We ran HSE06 on r²SCAN geometries on an O atom (bonded to 5 Zn; 2.78 Å from the defect) at an O vacancy holding one H (charge -1; as H on metal; the missing O was bonded to 1 Ga and 3 Zn; nearest metals Zn at 1.5 Å, Ga at 1.7 Å, Zn at 2.0 Å, Zn at 2.3 Å and Ga at 3.5 Å) in amorphous In-Ga-Zn oxide (In:Ga:Zn = 1:3:6) (remark: such values missed their lab check; a learned potential made the glass; metals trap two of the electrons, and in HSE06 such forms are almost never as stable as charge +1) and found that its electric quadrupole coupling constant C_Q of the O-17 nucleus is 3.64 MHz. When an O atom (bonded to 1 In, 1 Ga and 1 Zn; 2.78 Å from the defect) at an O vacancy holding two H (charge 0; as two H on metals; the missing O was bonded to 2 In and 1 Zn; nearest metals Zn at 2.0 Å, In at 2.1 Å, Zn at 2.9 Å, In at 3.1 Å and Zn at 3.4 Å) in amorphous In-Ga-Zn oxide (In:Ga:Zn = 2:1:2) is calculated with r2SCAN meta-GGA (remark: not checked against measurements; a learned potential made the glass; includes a lasting rearrangement of the glass; with the core hole its sign may differ), the initial-state O 1s core-level shift (CLS) from the mean O binding energy in the defect-free film is -0.61 eV and the ΔE_B(O 1s, initial state) with respect to the same site in the defect-free cell is -0.19 eV. When Ir self-diffusion along the coincidence interface of Ir(111) with β-Si3N4(0001) (lattices matched 25:3 by surface cells, in-plane rotation 30°, Si3N4 lattice strained to fit by 3.2% and 3.2%) is calculated with r2SCAN meta-GGA (remark: this method missed its lab check; an idealized interface), the activation enthalpy of diffusion in the [-101] direction, including any defect formation enthalpy is 2.73 eV, the activation enthalpy of diffusion in the [1-21] direction, including any defect formation enthalpy is 2.73 eV and the change in diffusion activation energy from bulk to boundary (direction of lowest activation energy) is -1.60 eV. We ran DFT (PBEsol) on Ni replacing Si at the Σ = 5 (310)[001] symmetrical tilt grain boundary in C1 (fluorite) CoSi2 (1.12 solute atoms/nm²) (remark: not checked against measurements; a lower structure may exist) and found that its segregation energy relative to the equivalent site in bulk CoSi2 (negative if bound), most stable site is -1.44 eV. When an O atom (bonded to 3 In at 2.06 to 2.14 Å) in amorphous mixed oxide of indium, gallium and zinc in the atomic proportions 3:2:1 (quenched structure 5, no defects) is calculated with HSE06 on r²SCAN geometries (remark: such values missed their lab check; a learned potential made the glass; the sign means little, as η is near 1), the electric quadrupole coupling constant C_Q of the O-17 nucleus is -3.94 MHz. When Cl interface diffusion at the Mo(110) ∥ TaN(0001) CSL interface (WC-type TaN, Ta termination) (lattices matched 15:14 by surface cells, in-plane rotation 0.4°, TaN lattice strained to fit by 1.4% and -0.7%) is calculated with RPBE (remark: the same calculation in r2SCAN missed its lab check; an idealized interface), the activation enthalpy of diffusion in the [-111] direction, including any defect formation enthalpy is 3.07 eV, the activation enthalpy of diffusion in the [1-12] direction, including any defect formation enthalpy is 2.89 eV, the change in diffusion activation energy from bulk to boundary (direction of lowest activation energy) is -0.10 eV and the segregation-corrected activation energy difference, Q_gb + E_seg − Q_bulk (easiest direction) is -0.54 eV. We ran RPBE//rev-vdW-DF2 on the hfac (hexafluoroacetylacetonate) H-loss step Ir(hfac)(CO)2* → Ir(CF3C(O)CC(CF3)O)(CO)2* + H* on Ir(211) precovered with 7.7 NH per nm² (1.82 nm² cell, hfac: hexafluoroacetylacetonate) (remark: the barrier may be far too high, as the path may not begin at the reactant's lowest pose) and found that its E_TS relative to the gas-phase reactant is 3.17 eV. When a defect pair of a vanadium-for-silicon substitution and an arsenic-for-silicon substitution in 4H-SiC (space group P6_3mc, No. 186) (4H polytype, charge +1, spin 1/2, on the hexagonal site of Si and the quasi-cubic site of Si, about Cs symmetry, nucleus: C with 3 Si at 1.86 to 1.89 Å and 1 V at 1.94 Å, 1.94 Å from the atom with the most spin, mean of 2 alike) is calculated with r²SCAN on HSE06 geometries, the N↑ − N↓ in the atom's Voronoi cell is -0.021 electrons. When interstitial Ir in amorphous GeO2 (midgap Fermi level) is calculated with DD-PBE0 on r²SCAN geometries (remark: not checked against measurements; a learned potential made the glass), the thermodynamically stable charge state is 1 e. We ran HSE06 hybrid DFT on a rhenium-for-niobium substitution in zeta-Nb2O5 (remark: this charge state isn't settled) and found that its nearest-neighbour distance d_NN of Re (neighbour: O), charge -1 is 1.92 Å, its Re dopant offset from the lattice site at q = -1 is 0.17 Å, its nearest-neighbour distance d_NN of Re (neighbour: O), charge -3 is 1.97 Å and its Re dopant offset from the lattice site at q = -3 is 0.41 Å. We ran PBEsol ΔSCF on r²SCAN+rVV10 geometries on a C atom (bonded to 3 C and Sc; one of 2 alike) of intact adsorbed Sc(MeCp)3 on α-cristobalite SiO2(101) slab with single (Q3) silanols at a coverage of 4.9 nm⁻² (surface coverage 0.61 nm⁻²) (remark: its lab check passed, but had no case like this; partly dissociated, with a bond stretched by over 18%) and found that its C 1s core-level binding energy (CLBE, from the surface's pre-adsorption vacuum level, aligned to one measured peak) is 289.50 eV. When a defect pair of a copper interstitial and a calcium-for-aluminum substitution in α-Al2O3 (charge -1, spin 1/2, about C3 symmetry, nucleus: O with 4 Al at 1.83 to 2.02 Å, 4.82 Å from the atom with the most spin, mean of 3 alike) is calculated with DD-PBE0 on HSE06 geometries (remark: this charge is never the stable one), the ¹⁷O Fermi contact term is -4.65 MHz, the ¹⁷O anisotropic HFCC A_aniso (A∥ = A_iso + 2A_aniso) is -0.30 MHz, the ¹⁷O quadrupole coupling constant is 2.13 MHz and the N↑ − N↓ in the atom's Voronoi cell is 0.002 electrons. We ran optB88-vdW on rev-vdW-DF2 geometries on an ordered monolayer of the amine C18H39N (R-NH2 → RNH2*, R = octadecyl) on pristine (110) surface of rutile SnO2 (molecules packed at 2.33 per nm², 1 to a cell) (remark: this kind of calculation missed its lab check; sensitive to the slab's thickness; such changes were mostly too negative) and found that its coating-induced vacuum level shift without band bending is -2.19 eV. When an O atom (neighbours Ga at 1.97 Å (which has 5 O), In at 2.08 Å (5 O), In at 2.14 Å (5 O), In at 2.33 Å (7 O); 3.69 Å from the defect) at interstitial H (charge -1; as H on metal; nearest metals Ga at 1.8 Å, In at 1.9 Å, In at 3.0 Å, In at 3.6 Å and In at 3.7 Å) in In-Ga-O in the amorphous phase (In:Ga at. ratio 1:1) is calculated with HSE06 on r²SCAN geometries (remark: such values missed their lab check; a learned potential made the glass; usually not the lowest form at this charge; includes a lasting rearrangement of the glass), the electric quadrupole coupling constant C_Q of the O-17 nucleus is 2.91 MHz and the asymmetry parameter of the nuclear quadrupole interaction is 0.63. When Br adsorbed on clean Rh(100), coverage 3.5 nm⁻² (surface area of 1.15 nm² per cell) is calculated with r²SCAN+rVV10 (remark: its electronic state is in doubt), the pre-modification mean Bader charge of surface Rh that becomes bonded to 1 added Br is -0.04 e, the mean atoms-in-molecules (AIM) Bader charge after the modification for surface Rh having 1 added Br in its coordination shell is 0.04 e, the initial mean bond distance to back-bonded Rh neighbors, intact bonds, for surface Rh that takes up 1 added Br is 2.650 Å and the mean bond distance from surface Rh carrying 1 added Br to its back-bonded Rh neighbors, intact bonds, after modification is 2.658 Å. When the etch step Cl2(g) → Cl (on 1 Hf and 1 O) + Cl (on 1 Hf), with the surface's Hf-O parted (Cl2 breaking its Cl-Cl bond) on HfO2(-111) (monoclinic phase, bare surface) (surface area of 1.31 nm² per cell) is calculated with ωB97M-V//r²SCAN+rVV10 (remark: not checked against measurements; a higher saddle may lie on the way; the saddle covers only a later part of the step; the saddle covers only part of the step), the reverse activation energy is 0.57 eV.